DFT results

We ran the study of doping limits (r2SCAN, against HSE06's band edges) on monoclinic Sr2TmBiO6 in P21/c, monoclinic and found that its p-type dopability limit above the valence band edge is 1.42 eV and its n-type pinning energy below the CBM is 0.68 eV.
When Ba3SiO in Pnma is calculated with the study of doping limits (r2SCAN+rVV10, against HSE06's band edges), the p-type dopability limit above the valence band edge is -0.12 eV.
We ran the study of doping limits (r2SCAN, against HSE06's band edges) on orthorhombic calcium titanate in Pnma, orthorhombic and found that its p-type dopability limit above the valence band edge is 1.29 eV and its n-type pinning energy below the CBM is -1.00 eV.
We ran the study of doping limits (r2SCAN, against HSE06's band edges) on monoclinic Cu2SiS3 and found that its p-type dopability limit above the valence band edge is -0.43 eV and its n-type pinning energy below the CBM is 1.25 eV.
When tetragonal CuZnGaSe3 in I-42d, tetragonal is calculated with the study of doping limits (r2SCAN, against HSE06's band edges), the p-type dopability limit above the valence band edge is 0.17 eV, the n-type pinning energy below the CBM is 0.44 eV and the lower of the n-type and p-type doping limits is 0.17 eV.
We ran the study of doping limits (r2SCAN+rVV10, against HSE06's band edges) on CuBe2GaTe4 in I-4 and found that its p-type dopability limit above the valence band edge is 0.02 eV, its n-type pinning energy below the CBM is 0.63 eV and its higher of the two doping limits, each measured into the gap from its band edge is 0.63 eV.
When orthorhombic Ca4HfTiO8 in Pnnm, orthorhombic is calculated with the study of doping limits (r2SCAN, against HSE06's band edges), the p-type dopability limit above the valence band edge is 1.65 eV and the n-type pinning energy below the CBM is 0.34 eV.
We ran the study of doping limits (r2SCAN+rVV10, against HSE06's band edges) on hexagonal NaGeP in P63mc, hexagonal and found that its p-type dopability limit above the valence band edge is -0.31 eV, its n-type pinning energy below the CBM is -0.25 eV and its higher of the two doping limits, each measured into the gap from its band edge is -0.25 eV.
We ran the study of doping limits (r2SCAN+rVV10, against HSE06's band edges) on orthorhombic Ag2SnSe2S in Cmc21, orthorhombic and found that its p-type dopability limit above the valence band edge is -0.06 eV.
We ran the study of doping limits (r2SCAN, against HSE06's band edges) on MgZn4Te5 in I-4 and found that its p-type dopability limit above the valence band edge is -0.32 eV and its n-type pinning energy below the CBM is 0.41 eV.
We ran the study of doping limits (r2SCAN, against HSE06's band edges) on LuInO3 in P63cm and found that its p-type dopability limit above the valence band edge is 0.94 eV and its n-type pinning energy below the CBM is -1.04 eV.
We ran the study of doping limits (r2SCAN, against HSE06's band edges) on orthorhombic zinc germanium nitride and found that its p-type dopability limit above the valence band edge is 1.24 eV and its n-type pinning energy below the CBM is -0.02 eV.
When Li2CdSiS4 in Pmn21 is calculated with the study of doping limits (r2SCAN, against HSE06's band edges), the p-type dopability limit above the valence band edge is 0.96 eV, the n-type pinning energy below the CBM is 1.06 eV and the lower of the n-type and p-type doping limits is 0.96 eV.
We ran the study of doping limits (r2SCAN, against HSE06's band edges) on chalcopyrite copper aluminum diselenide in I-42d, tetragonal and found that its p-type dopability limit above the valence band edge is -0.29 eV, its n-type pinning energy below the CBM is 1.14 eV and its higher of the two doping limits, each measured into the gap from its band edge is 1.14 eV.
We ran the study of doping limits (r2SCAN, against HSE06's band edges) on tetragonal Ga4GeSb2Te in I-4, tetragonal and found that its p-type dopability limit above the valence band edge is -0.02 eV and its n-type pinning energy below the CBM is 0.50 eV.
When monoclinic Cu2ZnSiTeS3 in Cm, monoclinic is calculated with the study of doping limits (r2SCAN, against HSE06's band edges), the p-type dopability limit above the valence band edge is 0.05 eV and the n-type pinning energy below the CBM is 1.20 eV.
We ran the study of doping limits (r2SCAN+rVV10, against HSE06's band edges) on tetragonal Mg5Te4S in I-4, tetragonal and found that its p-type dopability limit above the valence band edge is 0.41 eV and its n-type pinning energy below the CBM is -0.18 eV.
We ran the study of doping limits (r2SCAN+rVV10, against HSE06's band edges) on orthorhombic ZnAlAsS in Pmn21, orthorhombic and found that its p-type dopability limit above the valence band edge is 0.30 eV, its n-type pinning energy below the CBM is 0.94 eV and its lower of the n-type and p-type doping limits is 0.30 eV.
When Ca3WO6 in P21/c is calculated with the study of doping limits (r2SCAN, against HSE06's band edges), the p-type dopability limit above the valence band edge is 1.59 eV and the n-type pinning energy below the CBM is 0.27 eV.
We ran the study of doping limits (r2SCAN+rVV10, against HSE06's band edges) on orthorhombic ZnBe2Te3 in Imm2, orthorhombic and found that its p-type dopability limit above the valence band edge is -0.90 eV and its n-type pinning energy below the CBM is 0.83 eV.
We ran the study of doping limits (r2SCAN, against HSE06's band edges) on orthorhombic ScInSe3 in Fddd, orthorhombic and found that its p-type dopability limit above the valence band edge is 0.50 eV, its n-type pinning energy below the CBM is 0.02 eV and its higher of the two doping limits, each measured into the gap from its band edge is 0.50 eV.
When Bi4MgO9 in P2/c is calculated with the study of doping limits (r2SCAN, against HSE06's band edges), the p-type dopability limit above the valence band edge is 1.59 eV.
When tetragonal Cu2BeGeS4 in I-4, tetragonal is calculated with the study of doping limits (r2SCAN+rVV10, against HSE06's band edges), the p-type dopability limit above the valence band edge is 0.07 eV and the n-type pinning energy below the CBM is 1.046 eV.
When lime (calcium oxide) is calculated with the study of doping limits (r2SCAN, against HSE06's band edges), the p-type dopability limit above the valence band edge is -0.06 eV and the n-type pinning energy below the CBM is -0.31 eV.